Simulation summary

crystal; space group; case; method; median energy of the optical transitions [eV]
SrZrTeO6; P312; at 6 GPa; r²SCAN; 9.981